Simulation summary

compound, case, functional, remark, result
H-loss channel forming TaHCl⁻ in DEA to gaseous TaH₂Cl, -, CCSD(T)//ωB97X-D3(BJ), not checked against measurements; a ground state's spin is unsure, thermochemical threshold energy at 0 K 1.76 eV
"GaN(0001) with 75% of the surface Ga atoms terminated by OH and 25% by H₂O, after adsorption of 1.9 HCl/nm²", 1.05 nm² slab cell, RPBE//r2SCAN+rVV10, "a rebuilt layer, which a real surface needn't reach; the polar slab has an unscreened field; the starting surface has a lower form", shift of the vacuum level from the unmodified surface (against the potential deep in the slab) 0.59 eV
"bare Si(100), with buckled dimers (p(2×2))", "P atom (bonded to 2 Si of the surface) of reacted PCl3 (split into P (on Si) and 3 × Cl (on Si)), coverage 0.85 per nm²", r2SCAN ΔSCF on r2SCAN+rVV10 geometries, "its lab check passed, but had no case like this; other products may be lower", "core-level P 2p3/2 binding energy (from the vacuum level of the adsorbate-free surface, calibrated to one measured line) 133.04 eV"
third intermediate in the aqueous cleavage of the Si-O bond of SiF3-OPO(OH)2 (a cluster model of phosphosilicate glass) by HF, "3 further explicit waters, etchant at 1 mol/L, associative path; at this point: adduct", ωB97M-V/SMD//B3LYP-D4, -, Si-O Wiberg bond order (bond to the leaving group) 0.33; intrinsic atomic orbital charge on the central Si 2.01 e; intrinsic atomic orbital charge on the leaving O -0.84 e
hexafluoroacetylacetone (enol) adsorbed on bare InP(110), "undissociated, 0.68 molecules/nm²", rev-vdW-DF2//r2SCAN+rVV10, the same calculation in r2SCAN+rVV10 missed its lab check, adsorption energy (negative if bound) -0.94 eV
cleavage of surface-bound SiI into adsorbed I and Si atoms on the Co/Si-terminated (100) facet of CoSi, -, harmonic transition-state theory on r2SCAN+rVV10//rev-vdW-DF2, the same calculation in rev-vdW-DF2 missed its lab check on barriers; the slab's lower magnetic state isn't used, "log10 of the forward rate constant in s⁻¹ (200 °C) 10.2; log10 of the forward rate constant in s⁻¹ (300 °C) 10.6; log10 of the forward rate constant in s⁻¹ (400 °C) 10.8; log10 of the backward rate constant in s⁻¹ (300 °C, per site at unit coverages) 11.5"
"freestanding HfO₂ membrane with (001) faces and 6 cation layers, derived from the monoclinic P21/c polymorph", 1 O replaced by NH on each surface per 26 Å² cell, r2SCAN+rVV10, not checked against measurements, "spacing between cation layers 1 and 2 (counted from the surface, mean of both faces) 2.612 Å; spacing between cation layers 2 and 3 (counted from the surface, mean of both faces) 2.623 Å; spacing between cation layers 3 and 4 (counted from the surface, mean of both faces) 2.617 Å"
*CH₃CH(CH₃)CHC(CH₃)CH₃ → *CH₃C(CH₃)CHC(CH₃)CH₃ + *H over Ru(0001), -, RPBE//rev-vdW-DF2, -, energy of the transition state relative to the gas-phase reactant 0.95 eV